Calculated properties

With DFT-PBEsol, we obtain for Hg5SSeTe3 in R3m (+2% [0001] uniaxial strain, lateral dimensions fixed) (remark: without LO-TO splitting) a top optical phonon of 234 cm-1.